Simulation summary

Task: estimate the DFT-r2SCAN result for an orthorhombic Cd<sub>2</sub>ZnTe<sub>3</sub>(100) slab in Imm2 (8.9 Å thick).
Answer: conduction band minimum below the vacuum level 3.6 eV

Q: What does r²SCAN+D3(BJ) give for a rhombohedral In<sub>5</sub>N<sub>2</sub>P<sub>3</sub>(11-20) slab in R3m (7.8 Å thick)?
A: The conduction band minimum below the vacuum level is 4.5 eV.

Q: What does DFT-PBE give for an orthorhombic ordered Ga<sub>0.2</sub>Al<sub>0.8</sub>As(100) slab in Imm2 (8.1 Å thick)?
A: The conduction band minimum below the vacuum level is 4.1 eV.

Q: What does DFT-r2SCAN give for a monoclinic ordered Ga<sub>0.8</sub>Al<sub>0.2</sub>As(010) slab in Cm (8.0 Å thick)?
A: The conduction band minimum below the vacuum level is 4.0 eV.

Q: What does DFT (LDA) give for an orthorhombic Si<sub>3</sub>CGe<sub>2</sub>(100) slab in Imm2 (3.6 Å thick)?
A: The conduction band minimum below the vacuum level is 4.3 eV.

Task: estimate the HSE06@PBE result for a tetragonal LaAlO<sub>3</sub>(100) slab in I4/mcm (10.8 Å thick).
Answer: conduction band minimum below the vacuum level 1.8 eV

Task: estimate the DFT-PBE result for a sheet of Ga2TeSe (remark: doubtful).
Answer: conduction band minimum below the vacuum level 4.0 eV

Task: estimate the HSE03 result for a nanosheet of CrCoS<sub>2</sub>Br<sub>2</sub>.
Answer: conduction band minimum below the vacuum level 5.4 eV

Q: What does DFT-PBEsol give for a (001) film of ScN (about 11 Å thick, with In for the outermost Sc)?
A: The conduction band minimum below the vacuum level is 4.0 eV.

Q: What does r²SCAN+rVV10 give for a (10-10) thin film of Sc<sub>2</sub>AlN<sub>3</sub> (approx. thickness: 8 Å, orientation: {211} (parent cubic basis), substitution: Ga for outermost Sc)?
A: The conduction band minimum below the vacuum level is 5.2 eV.

Q: What does DFT-PBE give for a rhombohedral ordered Ga<sub>0.5</sub>Al<sub>0.5</sub>Sb(11-20) slab in R3m (8.8 Å thick)?
A: The conduction band minimum below the vacuum level is 4.0 eV.

Q: What does DFT-PBE give for an orthorhombic Al<sub>3</sub>PAs<sub>2</sub>(010) slab in Imm2 (18.0 Å thick)?
A: The conduction band minimum below the vacuum level is 4.4 eV.